WSeTe, neutral Te vacancy in a sheet, supercell size: 36 atoms
functional: PBE
remark: doubtful
electron affinity: 3.75 eV